1. a free-standing (010) film of 8 cation layers cut from polar orthorhombic (Pca21) Hf0.5Zr0.5O2, polar axis c, Hf and Zr in alternate planes, with 2 × (O replaced by 2 F) on each face per 27 Å² cell: r²SCAN+rVV10 (remark: not checked against measurements) surface stress along the cell's 5.06 Å edge (positive if tensile) 1.06 N/m, surface stress perpendicular to the cell's 5.06 Å edge (positive if tensile) 2.14 N/m, magnitude of the shear surface stress along the cell's 5.06 Å edge 0.04 N/m